- orthorhombic ZrGeS3Se (space group Cmc2_1): vdW-DF3-opt1 computed band-gap energy 0.54 eV
- hexagonal Al2NiRuTi2 (space group P-6m2): r2SCAN computed band-gap energy 0.00 eV